{"formula": "HfCrAl6", "sg": "#123", "xc": "PBEsol", "lowest optical phonon at the zone centre (negative if imaginary) [cm⁻¹]": 132.8}
{"formula": "Ca2GeO4", "sg": "#40", "xc": "rigid-ion Morse (force field)", "lowest optical phonon at the zone centre (negative if imaginary) [cm⁻¹]": 72.90}
{"formula": "Au2CuSn", "sg": "Fm-3m", "xc": "r²SCAN", "lowest optical phonon at the zone centre (negative if imaginary) [cm⁻¹]": 72.58}
{"formula": "FeCo3Ni2", "sg": "#65", "xc": "EAM (force field)", "lowest optical phonon at the zone centre (negative if imaginary) [cm⁻¹]": 181.3}
{"formula": "Rh4CoAl5", "sg": "#123", "xc": "HSE06", "lowest optical phonon at the zone centre (negative if imaginary) [cm⁻¹]": 80.92}
{"formula": "RbNCO", "sg": "#160", "case": "at the lattice parameters of KNCO", "xc": "HSE06", "lowest optical phonon at the zone centre (negative if imaginary) [cm⁻¹]": 138.8}
{"formula": "Au5Ag4Bi", "sg": "#156", "xc": "PET-OMAD-S (machine-learned potential)", "lowest optical phonon at the zone centre (negative if imaginary) [cm⁻¹]": 14.96}
{"formula": "CrFe5Si2", "sg": "#139", "xc": "PBEsol", "remark": "doubtful", "lowest optical phonon at the zone centre (negative if imaginary) [cm⁻¹]": 200.0}
{"formula": "SrSnN2O8", "sg": "C2/m", "xc": "SevenNet-l3i5 (machine-learned potential)", "lowest optical phonon at the zone centre (negative if imaginary) [cm⁻¹]": -56.16}
{"formula": "NiCu5Pd3", "sg": "#44", "xc": "EAM (force field)", "lowest optical phonon at the zone centre (negative if imaginary) [cm⁻¹]": 110.4}
{"formula": "NbIrCo2", "sg": "#38", "xc": "SevenNet-0 (machine-learned potential)", "lowest optical phonon at the zone centre (negative if imaginary) [cm⁻¹]": 64.09}
{"formula": "SnPd3Te2Se6", "sg": "#1", "xc": "PET-OMAD-S (machine-learned potential)", "lowest optical phonon at the zone centre (negative if imaginary) [cm⁻¹]": 54.44}
{"formula": "AlSb", "sg": "#63", "xc": "SG4", "lowest optical phonon at the zone centre (negative if imaginary) [cm⁻¹]": 60.46}
{"formula": "Ag2MgS2", "sg": "P21/c", "xc": "PET-OMAD-S (machine-learned potential)", "lowest optical phonon at the zone centre (negative if imaginary) [cm⁻¹]": -31.36}
{"formula": "Sc4TiAsTe2", "sg": "P2/m", "xc": "PBEsol", "remark": "not the ground state", "lowest optical phonon at the zone centre (negative if imaginary) [cm⁻¹]": -113.2}
{"formula": "PdNi2In", "sg": "P4/mmm", "xc": "PET-OMat-S (machine-learned potential)", "lowest optical phonon at the zone centre (negative if imaginary) [cm⁻¹]": 108.4}